DFT results

rev-vdW-DF2//r²SCAN+rVV10 predicts that the reaction Co(iPr-amd)2 → Co(iPr-amd)* + iPr-amd* (Co(iPr-amd)2 = bis(N,N'-diisopropylacetamidinato)cobalt) on clean Ru(0001) surface (1.57 nm² periodic slab model) (remark: not checked against measurements) has a reaction energy from the separated reactants to the adsorbed products, with the surface annealed of -4.11 eV.
transition-state theory on HSE06-D3(BJ)//r²SCAN+rVV10 gives tris(acetylacetonato)ruthenium adsorbed on a-HfO$_{2}$ slab with 6.7 surface OH per nm² (in-plane cell area 2.39 nm², pressure of the gas 10 Pa) (remark: not checked against measurements; one patch of a glass that a learned potential made) a lg θ$_{eq}$ for molecular adsorption at 250 °C, with no reactions considered of -0.3.